Calculations on thermal ALD of ZrSi2 on Si-terminated ZrSi2(021) (axes c < a < b) from Zr(N(CH3)2)4, then SiH3CH3 (doses: 10 Pa for 2 s then 100 Pa for 10 s, with 5 s purges) with a mean-field microkinetic model on rev-vdW-DF2 (worse than guessing on published processes) (remark: this model missed its lab check; growth from the precursor alone may be false; the model has no sink for the precursor's carbon, so any that stays limits growth; saturation is unsure, as dense layers rebuild the surface; no growth of ZrSi2, with solid ZrC favoured; that may be false, as this functional puts deposition too far uphill; the precursor alone deposits more if its residues can form a compound) yield a net Si growth per cycle (300 °C) of 0.018 atoms/nm² and a net Zr growth per cycle (300 °C) of 0.00 atoms/nm².